Calculated properties

formula, space group, system, functional, remark, result
2H-SiC, P63mc, "Ir substituting for Si, 4.17% Ir", r2SCAN meta-GGA, -, lattice constant a 3.092 Å; lattice constant c 5.058 Å; mean distance from the doped site to its 4 nearest neighbours 2.022 Å; change in volume per atom 1.264 %
Cd2Hg4S5Te, P3, -, HSE06 hybrid DFT, -, density 6.662 g/cm³; mean distance to the nearest neighbour 2.586 Å; lattice constant a 7.378 Å; lattice constant c 6.953 Å; mean distance from Hg to its 4 nearest neighbours 2.613 Å
BaAl2S4, I422, "(100) surface, 7.7 Å film", DFT-LDA, -, ionization energy 6.44 eV
perovskite ZnGeO3, Pnma, "(100) surface, 10.1 Å film", HSE06 hybrid DFT, -, computed band gap 3.37 eV
ordered Ge0.8Si0.2, C2/m, "(100) surface, 17.2 Å film, hydrogen-capped", r2SCAN meta-GGA, -, ionization energy 4.55 eV
IrRhNi2Al4, P4/mmm, "Fe(Ni), 1 in 8", PET-OMat-S (machine-learned potential), -, substitution energy 0.44 eV
SrCa2LaNi, P4/mmm, "neutral Vac(Ni), 30-atom cell", DFT (PBEsol), -, density of states within about 0.4 eV of the Fermi level 1.004 states/eV per atom
Mg2Au9, P-1, "neutral Mg vacancy, 33-atom cell, Mg-rich", r2SCAN meta-GGA, -, formation energy 2.04 eV
RhPt2Cu8, C2/m, "(001) surface, 11.1 Å film", DFT (PBEsol), -, density of states within about 0.2 eV of the Fermi level 0.529 states/eV per atom
Co2AlSi2, P-3m1, "Mg substituting for Si, 16.7% Mg", r2SCAN meta-GGA, -, density of states within about 0.4 eV of the Fermi level 0.526 states/eV per atom
CaMgBi, I4/mmm, -, PET-OMat-S (machine-learned potential), -, elastic constant C44 16.98 GPa; Poisson's ratio (Hill average) 0.248; longitudinal speed of sound in a polycrystal 3.515 km/s; transverse speed of sound in a polycrystal 2.034 km/s; elastic Debye temperature 219.4 K
BaSrMgIn, F-43m, "Ag(Mg), 1 in 8", HSE06 hybrid DFT, doubtful, substitution energy -0.12 eV
half-Heusler LuPdBi, F-43m, -, MACE-MPA-0 (machine-learned potential), -, volume 24.2 Å³ per atom
Sr2Cu3Se2O2, I4/mmm, "neutral Vac(Se), 36-atom cell", SG4, "doubtful: a missing or small moment may come from starting with too little spin, or none", density of states within about 0.4 eV of the Fermi level 0.301 states/eV per atom
Co4PdNi, P3m1, "(11-20) surface, 5.1 Å film", HSE06 hybrid DFT, doubtful: it includes the strain energy of another functional's geometry, surface energy 1.66 J/m²
Mg2Rh2Zn, P4/mbm, "neutral Mg(i), 40-atom cell", DFT (PBEsol), -, density of states within about 0.4 eV of the Fermi level 0.399 states/eV per atom